[SevenNet-l3i5 (machine-learned potential)] Mg2AgF5 (Cmcm), +2% biaxial strain in the (001) plane: strain energy per atom = 3.684 meV per atom, mean in-plane stress σ∥ (positive = tensile) = 2.219 GPa
[r2SCAN] AgAlS₂ (Pna2₁, #33), uniaxial strain ∥ [001]: -1.5%: strain energy per atom = 1.230 meV per atom, σ (uniaxial, tension positive) = -1.213 GPa
[r²SCAN+D3(BJ)-ATM] Y₃ScO₆ (R3, #146), uniaxial strain ∥ [0001]: -1.6%: strain energy per atom = 1.611 meV per atom, σ (uniaxial, tension positive) = -2.349 GPa
[SG4] Zr₅Si₄ (R3̄m, #166), +1.5% biaxial strain parallel to (0001) (remark: doubtful): strain energy per atom = 1.967 meV per atom
[vdW-DF-cx] monoclinic In₂Ge₂O₇, -3.6% biaxial strain parallel to (100): strain energy per atom = 17.24 meV per atom, mean in-plane stress σ∥ (positive = tensile) = -5.989 GPa
[r2SCAN] BaSrTi₂O₆ (P4mm, #99), +0.8% biaxial strain parallel to (001): strain energy per atom = 1.481 meV per atom, mean in-plane stress σ∥ (positive = tensile) = 2.580 GPa
[SevenNet-l3i5 (machine-learned potential)] Ti₂GeN (P6₃/mmc, #194), +4.5% shear, axes [0001] and [11̄00]: strain energy per atom = 5.298 meV per atom, shear stress σs = 2.909 GPa
[PBEsol] ZrSeS (P4̄m2, #115), uniaxially strained by +1% along [100], zero transverse strain: strain energy per atom = 0.538 meV per atom, σ (uniaxial, tension positive) = 0.752 GPa
[MEAM (force field)] VNi5 (Cmmm), +1.5% uniaxial strain along [001] (remark: doubtful: it relaxed to a cell whose proportions differ from the given one's by over 8%): strain energy per atom = 2.353 meV per atom, σ (uniaxial, tension positive) = 3.775 GPa
[r2SCAN] Ba₂AgSbO₆ (I4/m, #87), uniaxial strain ∥ [001]: -1.2%: strain energy per atom = 0.512 meV per atom, σ (uniaxial, tension positive) = -0.938 GPa
[PBEsol] rock-salt TlCl (Fm-3m), -1% biaxial strain in the (110) plane: strain energy per atom = 0.745 meV per atom, mean in-plane stress σ∥ (positive = tensile) = -0.335 GPa
[rev-vdW-DF2] Hf₃Ti₂Se₉Te (P3m1, #156), uniaxial strain ∥ [112̄0]: -3%: strain energy per atom = 7.192 meV per atom, σ (uniaxial, tension positive) = -3.175 GPa